Computed values

When substitutional hafnium in C (space group Fd-3m, #227) (charge +1, spin 1/2, about Cs symmetry, nucleus: C with 4 C at 1.48 to 1.57 Å, 3.28 Å from the atom with the most spin, mean of 2 alike) is calculated with HSE06 hybrid DFT, the A_iso(¹³C) is 10.1 MHz, the dipolar ¹³C hyperfine coupling constant T (A∥ = a_iso + 2T) is 0.68 MHz, the site spin magnetisation (Voronoi-cell integration) is 0.005 electrons, the integrated s spin density inside the atomic PAW sphere is 0.001 electrons and the local p-channel spin population (PAW-sphere projection) is 0.002 electrons.